Calculated properties

Crystal & Symmetry & Case & Functional & Remark & Result \\
\hline
orthorhombic sodium zinc cadmium sulfide (Na$_4$ZnCdS$_4$) & I222, no. 23 & - & GGA-PBEsol & - & formation energy -0.93 eV/atom \\
orthorhombic SnPb$_2$SiGe$_4$ & Amm2, no. 38 & neutral tin-on-lead antisite, 32-atom cell & LDA & - & density of states within about 0.4 eV of the Fermi level 0.150 states/eV per atom \\
β-TaNO & P2$_1$/c, no. 14 & (001) surface plane, 10.2 Å film & rSCAN & doubtful: it includes the strain energy of another functional's geometry & surface energy 1.84 J/m2 \\
orthorhombic SnSi$_5$Ge$_6$ & Pmm2, no. 25 & neutral tin self-interstitial, 24-atom cell, from the pure elements & GGA-PBEsol & - & formation energy 2.80 eV \\
ScAgP2S6 & P-31c & sheet, 1 layer & rev-vdW-DF2 & - & electron affinity 4.41 eV \\
SiO2 & - & (10-10) film, about 7 Å thick & revPBE & - & calculated band gap 2.04 eV \\
YAl3N4 & C2/m & (100) surface, 4.9 Å film & GGA-PBEsol & doubtful: the gap is so narrow that the bands may be crossed or inverted & calculated smallest direct gap 0.107 eV \\
monoclinic ordered GeS$_{0.25}$Te$_{0.75}$ & Cm, no. 8 & neutral hydrogen at an interstitial site, 32-atom cell, from the pure elements & PET-MAD-S 1.6 (machine-learned potential) & - & formation energy 0.84 eV \\
rhombohedral ordered Ca$_{0.5}$Sr$_{0.5}$F$_2$ & R-3m, no. 166 & neutral vacant calcium site, 24-atom cell & GGA-PBE & - & net spin moment of the cell 2 μB; largest spin moment on one atom 0.154 μB \\
trigonal Pb$_2$GeSi$_3$C$_6$ & P31m, no. 157 & - & MACE-MPA-0 (machine-learned potential) & - & shear modulus (Hill average) 80.91 GPa; Young's modulus (Hill average) 211.3 GPa; highest zone-centre vibration of the computed cell 704.5 cm⁻¹; energy of mixing from GeSiC2 and PbSiC2 in the P3m1 structure 21.46 meV/atom; Poisson's ratio (Hill average) 0.306; longitudinal speed of sound in a polycrystal 6.665 km/s \\
orthorhombic ordered Mg$_{0.5}$Zn$_{0.5}$O & Pmmn, no. 59 & (010) surface plane, 4.2 Å film & HSE06@PBE & - & electron affinity 2.73 eV \\
trigonal tantalum niobium nitride (TaNbN) & P31m, no. 157 & - & GGA-PBEsol & - & volume 13.1 Å³/atom \\
orthorhombic hafnium zirconium nitride (HfZrN) & Cmmm, no. 65 & (100) surface plane, 3.7 Å film & SevenNet-0 (machine-learned potential) & - & surface energy 1.88 J/m2 \\
orthorhombic hafnium tantalum carbide (HfTa$_2$C$_3$) & Immm, no. 71 & substitutional boron on the carbon site (site 2 of 2), 16.7% B & r²SCAN & - & density of states within about 0.4 eV of the Fermi level 0.254 states/eV per atom \\
hexagonal SiC & P6$_3$/mmc, no. 194 & (10-10) surface plane, 7.4 Å film & GGA-PBEsol & - & mean distance to the nearest neighbour 1.981 Å; distance between the film's outermost nuclei 6.363 Å; shortest distance between two atoms 1.955 Å \\
Sn2SiGeO8 & Pmmm & - & GGA-PBEsol & - & transverse speed of sound in a polycrystal 4.141 km/s; elastic Debye temperature 628.0 K \\
monoclinic potassium lutetium sulfide (KLuS$_2$) & C2/m, no. 12 & substitutional bismuth on the sulfur site, under -1.5% of biaxial strain in the (10-10) plane, 1 in 18 & GGA-PBEsol & - & substitution energy 4.69 eV \\
tetragonal ordered Ga$_{0.2}$Al$_{0.8}$P & I-4m2, no. 119 & (100) surface plane, 7.8 Å film & GGA-PBE & - & mean distance to the nearest neighbour 2.348 Å; distance between the film's outermost nuclei 6.312 Å; shortest distance between two atoms 2.334 Å \\
hexagonal Li-Bi compound Li$_3$Bi & P6$_3$/mmc, no. 194 & - & GGA-PBE & - & calculated smallest direct gap 0.875 eV \\
rhombohedral ordered In$_{0.5}$Ga$_{0.5}$S & R3m, no. 160 & - & vdW-DF & - & calculated smallest direct gap 0.710 eV \\
tetragonal Ba$_4$ZrTiSn$_2$O$_{12}$ & I4/mmm, no. 139 & - & rigid-ion Morse (force field) & - & shear modulus (Hill average) 91.86 GPa; Young's modulus (Hill average) 231.6 GPa; highest zone-centre vibration of the computed cell 825.8 cm⁻¹; energy of mixing from Ba2TiSnO6 and Ba2ZrSnO6 in the P4/mmm structure -4.483 meV/atom \\
NbSiC2 & P3m1 & Ta substituting for Nb (site 2 of 2), 1 in 8 & r²SCAN & - & lattice constant a 3.211 Å; lattice constant c 10.97 Å; mean distance from the doped site to its 4 nearest neighbours 2.059 Å; change in volume per atom -0.030 % \\
trigonal ordered In$_{0.25}$Ga$_{0.75}$Se & P3m1, no. 156 & neutral vacant indium site, 32-atom cell & LDA & doubtful: the moment doesn't fit the electron count, so bands are partly filled on this k-mesh & calculated gap between filled and empty levels 0.000 eV \\
trigonal Na-Ba-Bi compound NaBaBi & P31m, no. 157 & neutral vacant bismuth site (next to 6 Ba and 3 Na), 27-atom cell & GGA-PBEsol & doubtful: the moment doesn't fit the electron count, so bands are partly filled on this k-mesh & net spin moment of the cell 0.747 μB; largest spin moment on one atom 0.017 μB \\
Ga4Se3S & P3m1 & - & PBE+D3(BJ) & - & lattice constant a 3.738 Å; lattice constant c 31.63 Å \\
trigonal Sr-Mg-Bi compound SrMg$_2$Bi$_2$ & P-3m1, no. 164 & - & HSE06 & - & calculated smallest direct gap 1.120 eV \\
trigonal Ni-Cu-Al compound NiCuAl$_3$ & P-3m1, no. 164 & - & rev-vdW-DF2 & - & density of states within about 0.4 eV of the Fermi level 0.198 states/eV per atom \\
tetragonal Ti$_2$CO$_2$ & I-4m2, no. 119 & (100) surface plane, 4.9 Å film & GGA-PBEsol & - & mean distance to the nearest neighbour 1.916 Å; distance between the film's outermost nuclei 4.544 Å; shortest distance between two atoms 1.803 Å \\
trigonal ordered W$_{0.5}$Mo$_{0.5}$N & P3m1, no. 156 & neutral vacant nitrogen site (site 4 of 4), 32-atom cell & GGA-PBE & - & density of states within about 0.4 eV of the Fermi level 0.417 states/eV per atom \\
rock-salt HfN & - & - & GGA-PBE & - & density of states within about 0.2 eV of the Fermi level 0.304 states/eV per atom; mean Fermi velocity 10.90 10⁵ m/s \\
trigonal Sr$_4$AlGa$_3$Si$_4$H$_4$ & P3m1, no. 156 & - & r²SCAN & - & density 3.875 g/cm³; mean distance to the nearest neighbour 2.101 Å; lattice constant a 8.358 Å; lattice constant c 4.980 Å; mean distance from Al to its nearest neighbour 1.734 Å; mean distance from Ga to its nearest neighbour 1.741 Å \\
rock-salt ScN & - & (001) surface plane, 18.0 Å film & r²SCAN & doubtful: it includes the strain energy of another functional's geometry & surface energy 1.33 J/m2 \\